Relaxed structures from a DFT study of these cases:
- interstitial N in Al3Zr (I4/mmm)
- interstitial N next to a vacancy of Zr in Al3Zr (I4/mmm)
- interstitial N next to a vacancy of Al in Al3Zr (I4/mmm)

They can include metastable forms and reference structures, such as a clean host or a free molecule. Learned potentials proposed many of the starting structures, and made any amorphous part.

A periodic cell (Al149NZr50), relaxed in r2SCAN:
200
Lattice="10.0055 -10.0055 -8.6106 10.0055 10.0055 8.6106 -10.0055 -10.0055 8.6106" pbc="T T T"
Al 8.008 -8.003 -6.459
Al 11.999 -8.003 -6.452
Al 7.988 -12.007 -6.433
Al 6.005 -12.007 -4.308
Al 8.011 -10.003 -4.313
Al 6.012 -8.012 -4.309
Al 10.004 -8.003 -4.309
Al 8.005 -6.003 -4.306
Al 12.007 -6.002 -4.303
Al 6.015 -10.014 -2.154
Al 6.011 -6.014 -2.164
Al 10.006 -6.004 -2.163
Zr 4.019 -15.988 -2.042
Zr 4.012 -12.007 -2.042
Zr 4.019 -8.025 -2.042
Zr 8.008 -8.01 -2.044
Zr 4.005 -4.016 -2.047
Zr 8.001 -4.002 -2.046
Zr 12.013 -3.998 -2.044
Al 0.006 -17.966 0.017
Al 2.006 -15.989 0.001
Al 0 -13.999 0.001
Al 4.01 -14 0.009
Al 2.005 -12.007 0.003
Al 6.017 -12.007 0.017
Al 0 -10.014 0.001
Al 4.01 -10.013 0.009
Al 8.008 -10.01 0.014
Al 2.006 -8.024 0.001
Al 6.008 -8.008 0.005
Al 10.005 -8.006 0.003
Al 0.006 -6.047 0.017
Al 4.007 -6.015 -0.001
Al 8.005 -6.001 -0.003
Al 12.007 -6.003 -0.003
Al 2.004 -4.024 -0.005
Al 6.002 -4.006 -0.002
Al 10.007 -4.001 -0.004
Al 14.02 -4.002 -0.008
Al 3.993 -2.001 -0.001
Al 8.003 -2.001 -0.001
Al 12.005 -2.001 -0.003
Al 16.083 -2.001 -0.038
Zr -0.001 -12.007 2.048
Zr 4.001 -8.005 2.046
Zr 8.002 -7.992 2.046
Zr 12.007 -7.998 2.047
Zr -0.009 -3.988 2.007
Zr 3.997 -4.002 2.036
Zr 8.004 -3.999 2.04
Zr 12.012 -3.999 2.038
Zr -0.009 -0.014 2.007
Zr 3.997 -0.001 2.036
Zr 8.004 -0.004 2.04
Zr 12.012 -0.003 2.038
Zr 16.013 0.002 2.04
Zr 0 -15.997 2.052
Zr 4.008 -12.007 2.055
Zr 0 -8.016 2.052
Al 2 -2.001 2.132
Al 14.017 -2.001 2.144
Al -2.004 -14.003 2.163
Al 2.005 -14.003 2.171
Al -2.004 -10.01 2.163
Al 2.005 -10.01 2.171
Al 6.008 -10.004 2.188
Al 9.999 -9.988 2.182
Al -1.997 -6.005 2.151
Al 1.993 -6.005 2.159
Al 6 -5.999 2.16
Al 10.007 -5.993 2.16
Al 6.001 -2.001 2.158
Al 10.008 -2.001 2.158
Al 6 1.997 2.16
Al 10.007 1.991 2.16
Al 14.01 1.999 2.153
Al -4.003 -14.012 4.306
Al 0 -14.003 4.309
Al 4.005 -14.008 4.314
Al -2.005 -12.007 4.308
Al 2.008 -12.007 4.311
Al -4.003 -10.002 4.306
Al 0 -10.01 4.309
Al 4.005 -10.005 4.314
Al 7.983 -9.939 4.315
Al -2 -8.004 4.305
Al 2.001 -8.006 4.308
Al 5.989 -7.981 4.31
Al 10.006 -7.956 4.295
Al -3.993 -5.996 4.302
Al -0.002 -6.005 4.302
Al 3.993 -5.994 4.304
Al 7.996 -5.983 4.301
Al 12.017 -5.983 4.301
Al -1.995 -4.005 4.298
Al 1.989 -4 4.294
Al 5.996 -3.995 4.3
Al 10.007 -3.996 4.3
Al 14.017 -3.997 4.299
Al 0 -2.001 4.293
Al 3.992 -2.001 4.296
Al 8.002 -2.001 4.301
Al 12.014 -2.001 4.299
Al 1.989 -0.002 4.294
Al 5.996 -0.007 4.3
Al 10.007 -0.006 4.3
Al 14.017 -0.005 4.299
Al 3.993 1.992 4.304
Al 7.996 1.981 4.301
Al 12.017 1.98 4.301
Al 5.989 3.979 4.31
Al 10.006 3.954 4.295
Al 14.02 3.986 4.306
Al 6.015 -12.007 4.36
Al -4.011 -12.007 6.448
Al 0 -12.007 6.448
Al -3.994 -7.994 6.447
Al 0 -8.004 6.447
Al 7.999 -3.992 6.446
Al 12.014 -3.991 6.448
Al 7.999 -0.01 6.446
Al 12.014 -0.011 6.448
Al 4.044 -12.007 6.459
Zr 10.034 -9.887 6.548
Al 3.996 -7.995 6.457
Al 7.974 -7.978 6.456
Al 12.045 -7.948 6.456
Al -3.991 -3.994 6.457
Al -0.003 -3.999 6.457
Al 3.99 -3.994 6.454
Al -0.003 -0.004 6.457
Al 3.99 -0.008 6.454
Al 12.045 3.946 6.456
Al 3.996 3.993 6.457
Al 7.974 3.976 6.456
Zr 10.034 5.885 6.548
Zr -6.001 -9.991 6.564
Zr -2.004 -10.006 6.565
Zr 2.008 -10.01 6.566
Zr 5.993 -9.976 6.567
Zr -1.997 -5.998 6.566
Zr 1.995 -5.996 6.564
Zr 5.992 -5.985 6.565
Zr 10.002 -5.993 6.561
Zr -1.995 -2.001 6.567
Zr 1.991 -2.001 6.564
Zr 5.993 -2.001 6.563
Zr 10.006 -2.001 6.563
Zr 1.995 1.994 6.564
Zr 5.992 1.983 6.565
Zr 10.002 1.991 6.561
Zr 5.993 5.973 6.567
Al 9.891 8.004 8.465
Al -8.001 -9.983 8.606
Al -4.003 -10.001 8.609
Al 0.002 -10.007 8.606
Al 4.014 -10.006 8.602
Al 7.992 -9.962 8.581
Al -5.999 -7.993 8.609
Al -2 -8.007 8.607
Al 2.001 -8.005 8.607
Al 5.986 -7.993 8.604
Al -3.997 -5.999 8.616
Al 0 -6.001 8.614
Al 3.995 -5.993 8.612
Al 7.999 -5.984 8.611
Al -1.998 -3.997 8.625
Al 1.993 -3.995 8.624
Al 5.995 -3.995 8.613
Al -0.003 -2.001 8.633
Al 3.987 -2.001 8.623
Al 8 -2.001 8.61
Al 1.993 -0.007 8.624
Al 5.995 -0.007 8.613
Al 3.995 1.991 8.612
Al 7.999 1.982 8.611
Al 5.986 3.99 8.604
Al 7.992 5.96 8.581
Zr -6.005 -6.003 10.657
Zr -2.003 -6.016 10.656
Zr 2.002 -6.01 10.658
Zr 6.002 -5.998 10.657
Zr -1.988 -2.001 10.714
Zr 1.977 -2.001 10.707
Zr 6.001 -2.001 10.659
Zr 6.002 1.996 10.657
Zr 6.007 6.002 10.65
Al -3.998 -4.003 10.798
Al -0.007 -4.019 10.793
Al 3.995 -4 10.779
Al 3.995 -0.002 10.779
Al 4.005 4.004 10.764
Al -2.023 -4.069 12.925
Al 2.014 -4.053 12.904
Al 4.015 -2.001 12.919
Al 2.014 0.05 12.904
Al 4.014 2.017 12.916
Al -0.096 -2.001 13.004
N 0.113 -2.001 15.046
Al 2.056 -2.001 15.025
